3C-SiC, +1% isotropic strain within the (001) plane by GGA-PBE => mass density 3.129 g/cm³, average nearest-neighbor distance ⟨dNN⟩ 1.905 angstrom, minimum distance from C to its nearest neighbors 1.905 angstrom, maximum distance from C to its first-shell neighbors 1.905 angstrom, relative change in the (001) interplanar spacing -0.669 % [observed: unstrained SiC (β, cubic, F-43m): density = 3.21 g/cm³ (theoretical)]
NbMoSSe3 [P3m1], -0.5% biaxial strain in the (0001) plane by rev-vdW-DF2 => calculated band gap 0.00 eV
1T-TiTe2 [P-3m1, No. 164], ε = +2.4% along [1-100], all other strain components zero by PBE+D3(BJ) => average nearest-neighbor distance ⟨dNN⟩ 2.753 angstrom, minimum distance from Ti to its nearest neighbors 2.753 angstrom, maximum distance from Ti to its first-shell neighbors 2.770 angstrom
RbNiFeAs2 [I-4m2] by PET-OMat-S (machine-learned potential) => minimum optical phonon frequency ω_min at the Γ point (imaginary modes negative) 74.79 cm⁻¹